Calculated properties

formula & space group & case & method & remark & result \\
\hline
In₄La₃Mg₂ & C2/m & - & PBEsol & - & near-Fermi-level density of states (DOS, window half-width ≈ 0.4 eV) 0.716 states/eV per atom \\
ZnTiO3 & Cmc21 & (010) surface, 6.8 Å film & PBEsol & - & ionization potential 6.49 eV \\
VPd3 & Pm-3m & Y substituting for Pd, 1 in 24 & PBEsol & - & substitutional energy 0.33 eV \\
PdNb₈ & Fmmm & (001) face, film 20.6 angstroms in thickness & r2SCAN & - & mean nearest-neighbor separation 2.788 Å; distance between the top and bottom atomic planes of the slab 18.29 Å; minimum distance between any two atoms 2.731 Å \\
Hf₄C₃N & P4/mmm & (110) face, film 9.2 angstroms in thickness & rev-vdW-DF2 & - & near-Fermi-level density of states (DOS, window half-width ≈ 0.2 eV) 0.171 states/eV per atom \\
AlGaBAs₃ & Cm & (010) face, film 7.5 angstroms in thickness & HLE17 & - & ionization potential 6.34 eV \\
SnCoF₆ & R3̄ & (101̄0) face, film 6.0 angstroms in thickness & HSE06 & doubtful: it includes the strain energy of another functional's geometry & surface energy σ 0.56 J/m² \\
Mo₃W₄Nb₂ & P3̄m1 & - & BLYP & doubtful: it includes the strain energy of another functional's geometry & heat of formation -0.03 eV atom⁻¹ \\
strontium tellurate & C2/c & (001) face, film 8.2 angstroms in thickness & r2SCAN & doubtful: it includes the strain energy of another functional's geometry & surface energy σ 0.95 J/m² \\
RuMg₃ & I4/mmm & - & HSE06 & doubtful: it includes the strain energy of another functional's geometry & heat of formation 0.02 eV atom⁻¹ \\
α-PbO2-type stannic oxide & - & substitutional Si impurity at the O site, sublattice concentration 1/16 & r2SCAN & doubtful: a label or description may not fit the structure that was computed & mean distance between the dopant and its 3 nearest neighbours 2.191 Å \\
MgCu4In & F-43m & Ag substituting for Cu, 1 in 16 & HSE06 & - & near-Fermi-level density of states (DOS, window half-width ≈ 0.4 eV) 0.330 states/eV per atom \\
IrCo & P-6m2 & (11-20) surface, 5.3 Å film & HSE06 & - & E_vac − EF 4.77 eV \\
GaNaTe₂ & I4̄2d & substitutional Si impurity at the Ga site, sublattice concentration 1/8 & EV93 & - & calculated maximum bandgap in the neighbourhood of the Fermi energy 1.309 eV; calculated E_LUMO − E_HOMO 0.108 eV \\
Ge₆SiC & R3m & neutral Ge vacancy (site 1 of 6), cell size N_atoms = 32 & HSE06 & - & near-Fermi-level density of states (DOS, window half-width ≈ 0.4 eV) 0.159 states/eV per atom \\
RhIr₄Mo₅ & P4/mmm & (110) face, film 3.9 angstroms in thickness & r2SCAN & - & surface energy σ 3.09 J/m² \\
PtNaCsAs₂ & Cmcm & (100) face, film 13.6 angstroms in thickness & HSE06 & - & surface energy σ 0.31 J/m² \\
CuAg₇ & I4/mmm & neutral Cu vacancy, Ag-rich case, periodic cell with 32 atoms & LDA & doubtful: it includes the strain energy of another functional's geometry & E_form 1.20 eV \\
stannite CZGS & - & substitutional Ir impurity at the Zn site, sublattice concentration 1/4 & LDA & doubtful: it includes the strain energy of another functional's geometry & substitutional energy 2.49 eV \\
Ti₂WNbO₈ & Cmm2 & - & HSE06 & - & near-Fermi-level density of states (DOS, window half-width ≈ 0.4 eV) 0.160 states/eV per atom \\
Ag₅Pt₇ & C2/m & (001) face, film 6.9 angstroms in thickness & HSE06 & - & near-Fermi-level density of states (DOS, window half-width ≈ 0.2 eV) 0.564 states/eV per atom \\
SrLa2Ag & P4mm & - & HSE06 & - & near-Fermi-level density of states (DOS, window half-width ≈ 0.4 eV) 0.997 states/eV per atom \\
In₅Sr & P6/mmm & (112̄0) face, film 10.3 angstroms in thickness & r2SCAN & - & E_vac − EF 3.59 eV \\
AlIrZrMg & F4̄3m & - & HSE06 & - & unit-cell parameter a 6.404 Å \\